At the GGA-PBEsol level, Mn3Pt (P63/mmc) (remark: doubtful: it includes the strain energy of another functional's geometry) shows a formation energy of -0.23 eV/atom.

At the PBEsol+D3(BJ) level, a neutral H interstitial in NaAlSi (P4/nmm) (under +0.75% of biaxial strain in the (001) plane, 24-atom cell, from the pure elements) (remark: doubtful: it includes the strain energy of another functional's geometry) shows an E_form of 0.36 eV.